PBEsol predicts that Ag6AsPO8 (space group P23, cubic) (at 8 GPa) has a lattice constant a of 5.904 Å, a density of 7.109 g/cm³, a mean distance to the nearest neighbour of 1.869 Å, a shortest distance from P to its first shell of neighbours of 1.555 Å, a longest distance from P to its first shell of neighbours of 1.555 Å and a change in volume of -6.794 %.

PET-OMAD-S (machine-learned potential) gives ordered Zr0.5Ti0.5N (space group P3m1, trigonal) (+1% biaxial strain in the (0001) plane) a volume of 11 Å³ per atom.

r2SCAN gives Sr2IrCrO6 (space group P4/mmm, tetragonal) a largest spin moment on one atom of 2.560 μB.

r2SCAN+D3(BJ) predicts that NbMo3S7Se (space group Pm, monoclinic) (-1.5% biaxial strain in the (001) plane) has a density of states within about 0.4 eV of the Fermi level of 0.285 states/eV per atom, an energy relative to the unstrained cell of 7.637 meV/atom and a mean in-plane stress, positive in tension of -4.250 GPa.

PET-OMAD-S (machine-learned potential) predicts that B1 magnesium sulfide (+1% biaxial strain in the (001) plane) has an energy relative to the unstrained cell of 1.662 meV/atom and a mean in-plane stress, positive in tension of 1.485 GPa.

PBEsol predicts that GaBP2 (space group P3m1, trigonal) has a volume of 16 Å³ per atom.

HSE06@PBE predicts that a two-dimensional crystal of ordered BiSbTe1.5Se1.5 (-1.6% biaxial strain in its plane) has an ionization potential of 5.3 eV.

PBEsol gives calcium carbide (space group P-1, triclinic) (started as P-1 (form 2)) an energy relative to the I4/mmm structure of 1.98 meV/atom.